First-principles data

the 180° domain wall on (31-40) in wurtzite CuBr, an IDB* with a kink every 3½ cells, whose step moves those kinks, at -3% biaxial strain across the polar axis / r2SCAN (remark: not checked against measurements; the functionals may have ended in unlike forms of the wall) / wall energy: -32 mJ/m²